DFT-r2SCAN predicts that Cu2CdTiSTe3 [Cm] has a m<sub>e</sub>* of 0.80 m₀.
vdW-DF3-opt2 predicts that Rb<sub>3</sub>NbSe<sub>3</sub>Te [R3m, #160] has a m<sub>e</sub>* of 1.22 m₀.
DFT-r2SCAN predicts that Cs<sub>2</sub>Rb<sub>3</sub>AgO<sub>2</sub>Te [Pmm2, #25] has a m<sub>e</sub>* of 0.62 m₀.
SCAN gives NaGaGeSe<sub>2</sub>S<sub>2</sub> [C2, #5] a m<sub>e</sub>* of 0.42 m₀.